DFT results

At the harmonic transition-state theory on rev-vdW-DF2 level, the conversion of adsorbed CH<sub>2</sub>NC and adsorbed oxygen into adsorbed CHNC and adsorbed OH on Co(0001) (remark: this method missed its lab check on barriers) shows a log10 of the forward rate constant in s⁻¹ at 200 °C, per site at unit coverages of 0.8, a log10 of the forward rate constant in s⁻¹ at 300 °C, per site at unit coverages of 2.9, a log10 of the forward rate constant in s⁻¹ at 400 °C, per site at unit coverages of 4.3 and a log10(k<sub>rev</sub>/s⁻¹) at 300 °C, per site at unit coverages of 5.2.

According to r2SCAN-D4//ωB97X-D3(BJ), the gas-phase dissociative ionization e⁻ + Si(O)Me2 → SiMe2⁺ + O + 2 e⁻ (remark: not checked against measurements) has a thermochemical onset at 0 K of 14.23 eV.

At the ωB97M-V//ωB97X-D3(BJ) level, the gas-phase protolysis Rh(acac)(cod) + HCOOH → Rh(HCOO)(cod) + Hacac (Hacac: acetylacetone (enol), acac: acetylacetonate, cod: 1,5-cyclooctadiene) shows a ratio of the Eckart tunneling-corrected to the uncorrected rate constant for the highest TS at 100 °C of 1, a ratio of the Eckart tunneling-corrected to the uncorrected rate constant for the highest TS at 200 °C of 1, a ratio of the Eckart tunneling-corrected to the uncorrected rate constant for the highest TS at 300 °C of 1 and a ratio of the Eckart tunneling-corrected to the uncorrected rate constant for the highest TS at 400 °C of 1.

At the ωB97M-V/SMD//B3LYP-D4 with no outer waters level, the aqueous [Fe(NH<sub>3</sub>)(H<sub>2</sub>O)<sub>5</sub>]³⁺ ion (octahedral sextet, five unpaired electrons) shows a Wiberg bond index (WBI) for Fe–N(ammonia) of 0.33, a min. Fe–O(aqua) Wiberg bond order (WBO) of 0.23 and a greatest Fe–O<sub>w</sub> Wiberg index among the water ligands of 0.26.

At the LAK + defect scattering theory level, Se on Cu's site in Cu (Fm-3m) shows a residual resistivity per atomic percent in the dilute limit of 8.89 μΩ cm per at.%.

At the RPBE//r2SCAN+rVV10 level, the etch step *NbCl2 + *Cl → NbCl3(g) (the Nb is an adatom, and takes Cl from the terrace) on Nb(110) at a terrace loading of 0.8 Cl/nm² (1.23 nm² surface cell) (remark: not checked against measurements) shows a reaction energy with the products still adsorbed of 0.46 eV and a reaction energy to the most stable adsorbed product state found of 0.47 eV.

According to r2SCAN+rVV10 on rescaled rev-vdW-DF2 geometries, Ga replacing one Ni atom at a depth of 4.4 Å in Ni-terminated δ-Ni<sub>2</sub>Si(100) (axes chosen so that b < a < c) (remark: the same calculation in rev-vdW-DF2 missed its lab check on pure metals; the clean slab may be magnetic) has a reaction energy for substituting Ga for Ni, consuming GaH<sub>3</sub>(g) and releasing 3/2 H<sub>2</sub>(g) and ferromagnetic Ni(s) of -0.12 eV.

At the PBE0-D3(BJ) level, gaseous BMe2(NEt2) shows a d_B-C (central atom-ligand bond) of 1.583 Å, a d_B-N (central atom-ligand bond) of 1.403 Å, an IAO atomic charge at the B centre of 0.31 e and a net Bader charge on the B center of 2.05 e.

According to HSE06-D3(BJ) on r2SCAN+rVV10 geometries, Br/h-BN (one atom on a free-standing monolayer with a single N vacancy) (the relaxed defect's two sides differ, and one is called the upper, where it lands from above) has a calculated HOMO–LUMO gap at the Γ point in a periodic sheet of 71 atoms of 5.04 eV.

According to RPBE//rev-vdW-DF2, the loss of one Cl atom from adsorbed MoOCl<sub>4</sub> to the Mo(110) surface, leaving MoOCl<sub>3</sub>* and Cl*, at an oxygen precoverage of 5.3 atoms per nm² (surface cell area 1.12 nm²) (remark: the layer rearranges into a higher form than its reference, and a lower one may exist; an adsorbed state may be short-lived; it may split as it lands; the top lies below the separated reactants or products) has an intrinsic activation energy of the surface step, from the adsorbed reactant of -0.01 eV.

At the RPBE level, the Li-Ir-Al compound LiIrAl<sub>2</sub> (Fm-3m, cubic) (remark: not checked against measurements) shows a product of bulk resistivity and electron mean free path, ρ₀λ, for constant mean free path of 8.68 ×10⁻¹⁶ Ω m².

According to r2SCAN+rVV10, the reaction Si-H* + SiMe3(NC4H8) → Si-SiMe3* + pyrrolidine (ligand exchange on a hydrogen-ended surface) on H-passivated Si(100)-(2×1), each dimer atom bonded to one H (1.18 nm² surface cell) has a TS distance between the H and N atoms that become bonded of 1.02 Å, a TS distance between the two Si atoms that become bonded of 2.82 Å, a TS bond length of the Si–H bond that is cleaved of 2.45 Å, a TS bond length of the Si–N bond that is cleaved of 2.02 Å and a lower bound on the imaginary frequency of the transition state of 57 cm⁻¹.

At the B2GP-PLYP-D3(BJ)//ωB97X-D3(BJ) level, dissociative electron capture by gaseous SiH<sub>2</sub>FCl to give SiH<sub>2</sub>F⁻ and atomic chlorine (remark: not checked against measurements) shows a thermochemical onset at 0 K of 3.48 eV.

According to HSE06, an interstitial oxygen atom in zincblende Si<sub>0.5</sub>Ge<sub>0.5</sub> (F-43m, cubic) (ordered alloy, ground-state structure in each charge state) (remark: not checked against measurements) has a lowest eigenvalue of the elastic dipole tensor in charge state 0 (positive for lattice expansion) of 2.4 eV, a middle principal value of the elastic dipole tensor P<sub>ij</sub> at q = 0 (positive = expands the crystal) of 2.7 eV and a maximum eigenvalue of the elastic dipole tensor P<sub>ij</sub> for q = 0 (positive = expansive) of 15.8 eV.

According to r2SCAN-D4//ωB97X-D3(BJ), the gas-phase electron–GaH(AsH<sub>3</sub>) collision process yielding the Ga(AsH<sub>3</sub>)⁺ fragment ion, a neutral H atom and 2 free electrons (remark: not checked against measurements) has a thermochemical onset at 0 K of 8.30 eV.

At the B2GP-PLYP-D3(BJ)//ωB97X-D3(BJ) level, the gas-phase ion-pair formation e⁻ + phenol → C6H5O⁺ (SMILES Oc1[c]cccc1) + H⁻ + e⁻ (remark: not checked against measurements) shows a thermochemical onset at 0 K of 12.78 eV.